Simulation summary

According to B3LYP, triclinic Pb7CrZr8O24 in P1 has a ΔHf of -2.74 eV atom⁻¹.
According to r2SCAN, the (110) surface of NdCd in Pm-3m has an E_vac − EF of 3.32 eV.
At the HSE06 level, monoclinic La2Zr3O9 in C2/m shows a calculated energy band gap of 4.86 eV.
According to r2SCAN, triclinic Lu7ScNb8C16 in P-1 (ISPIN = 1) has a ΔHf of -0.69 eV atom⁻¹.
According to r2SCAN+rVV10, the tetragonal thallium indium selenide (110) surface in I4/mcm (remark: may be polar) has an E_surf of 0.72 J/m².
According to G0W0 with spin-orbit coupling, Ba2ZnSe3 in Pnma has a calculated energy band gap of 3.10 eV.
At the r2SCAN+U level, O′3-Na3Ni2SbO6 shows a formation energy E_f of the most favorable swap defect between two different elements of 1.58 eV.
At the r2SCAN0 level, orthorhombic Ca23PdZr4O32 in Cmmm shows a ΔHf of -3.24 eV atom⁻¹.
According to r2SCAN, triclinic Y7ZnZr8N16 in P-1 has a magnetic moment of 0.00 μ_B/atom.
According to r2SCAN, orthorhombic MgAlSi in Pnma has a magnetic moment of 0.00 μ_B/atom.
At the r2SCAN+rVV10 level, CaBi2Ta2O9 in Cmc21 shows a theoretical density of 8.72 g/cm³, a decomposition energy ΔEd (compound minus competing phases) of -31 meV atom⁻¹ and a crystal binding energy relative to isolated atoms of 6.18 eV atom⁻¹.
According to r2SCAN+D4, monoclinic AgHg2F3 in C2/m has a bulk modulus of 40 GPa.
According to r2SCAN, Y2Zn3Si in Pmc21 has a ΔHf of -0.58 eV atom⁻¹.
According to r2SCAN, orthorhombic Cu24Al7Bi in Imm2 has a theoretical density of 7.99 g/cm³, a decomposition energy ΔEd (compound minus competing phases) of 52 meV atom⁻¹, a crystal binding energy relative to isolated atoms of 3.90 eV atom⁻¹ and a density of states at the Fermi energy of 0.30 per eV per atom.
According to HSE06, half-Heusler ScAuSn in F-43m has a p-type Fermi surface complexity factor calculated with the HSE06 hybrid functional of 2.3, a hole mass mh along the lowest-mass direction with the HSE06 hybrid functional of 0.47 m₀, a HSE06 hole effective mass along the heaviest direction of 0.47 m₀, a min[E_VB1(k) − E_VB2(k)] for the top two valence bands near the VBM (HSE06) of 0.00 eV, an assured p-type complexity factor at the HSE06 level of 2.3 and an assured hole density-of-states effective mass (HSE06) of 0.81 m₀.
At the r2SCAN level, the (201) surface of Sr2Zn2In in C2/c shows an E_surf of 0.70 J/m².